DFT results

## CrNi5Zn4 in P4/mmm
DFT (r2SCAN) results
mean Cr Bader volume: 10.8 Å³
mean Ni Bader volume: 12.2 Å³
mean Zn Bader volume: 11.1 Å³

## monoclinic GaZr₅S₈ in C2/m, #12
DFT (r2SCAN) results
mean Ga Bader volume: 29.2 Å³
mean Zr Bader volume: 13.2 Å³
mean S Bader volume: 26.6 Å³

## tetragonal CaAu₂GaSn in P4/nmm, #129
DFT (r2SCAN) results
mean Ca Bader volume: 15.1 Å³
mean Au Bader volume: 27.8 Å³
mean Ga Bader volume: 16.0 Å³
mean Sn Bader volume: 24.3 Å³

## hexagonal BaFeO₃ in P6₃/mmc, #194
r2SCAN+U results
mean Ba Bader volume: 21.4 Å³
mean Fe Bader volume: 6.9 Å³
mean O Bader volume: 12.4 Å³

## monoclinic ZnCoF₄ in C2/c, #15
r2SCAN+U results
mean Zn Bader volume: 8.7 Å³
mean Co Bader volume: 9.6 Å³
mean F Bader volume: 11.8 Å³

## triclinic Hf₂ON₂ in P1, #1
DFT (r2SCAN) results
mean Hf Bader volume: 10.7 Å³
mean O Bader volume: 12.9 Å³
mean N Bader volume: 14.5 Å³

## orthorhombic Rh₂SiAs in Pmc2₁, #26
DFT (r2SCAN) results
mean Rh Bader volume: 16.1 Å³
mean Si Bader volume: 11.7 Å³
mean As Bader volume: 15.0 Å³

## tetragonal CrMn₂Pd₉ in P4/mmm, #123
DFT (r2SCAN) results
mean Cr Bader volume: 10.7 Å³
mean Mn Bader volume: 10.8 Å³
mean Pd Bader volume: 16.2 Å³

## Sr2PdBr in P21/m
r2SCAN+rVV10 results
mean Sr Bader volume: 21.9 Å³
mean Pd Bader volume: 37.3 Å³
mean Br Bader volume: 40.2 Å³

## BaMg3Sn3 in P21/m
DFT (r2SCAN) results
mean Ba Bader volume: 30.8 Å³
mean Mg Bader volume: 9.1 Å³
mean Sn Bader volume: 50.3 Å³

## Hf6FeTe2 in P-62m
DFT (r2SCAN) results
mean Hf Bader volume: 17.7 Å³
mean Fe Bader volume: 20.1 Å³
mean Te Bader volume: 28.6 Å³

## monoclinic AgCrTiS₄ in Cm, #8
DFT (r2SCAN) results
mean Ag Bader volume: 18.2 Å³
mean Cr Bader volume: 9.5 Å³
mean Ti Bader volume: 8.8 Å³
mean S Bader volume: 24.0 Å³

## tetragonal CaPd₂GaGe in P4/nmm, #129
DFT (r2SCAN) results
mean Ca Bader volume: 13.9 Å³
mean Pd Bader volume: 22.0 Å³
mean Ga Bader volume: 16.9 Å³
mean Ge Bader volume: 18.7 Å³

## trigonal Y₂Au₁₂Si₇ in P-3, #147
DFT (r2SCAN) results
mean Y Bader volume: 15.9 Å³
mean Au Bader volume: 21.5 Å³
mean Si Bader volume: 12.7 Å³

## orthorhombic Nd₂Ni₇P₄ in Pmn2₁, #31
DFT (r2SCAN) results
mean Nd Bader volume: 17.4 Å³
mean Ni Bader volume: 11.7 Å³
mean P Bader volume: 15.6 Å³

## triclinic C₁₄H₁₂MnN₂O₄S in P-1, #2
r2SCAN+rVV10 results
mean N Bader volume: 12.9 Å³
mean H Bader volume: 5.8 Å³
mean Mn Bader volume: 10.8 Å³
mean C Bader volume: 9.3 Å³
mean O Bader volume: 15.3 Å³
mean S Bader volume: 26.3 Å³